{"formula": "GaSb-I", "case": "copper atom occupying a gallium lattice site, charge -2, atom: Sb with 1 Cu at 2.52 Å and 3 Ga at 2.63 Å, 2.5 Å from the defect", "xc": "r²SCAN", "ground-state q_Bader(Sb) [e]": -0.23, "change in Sb Bader charge relative to the perfect crystal [e]": 0.08}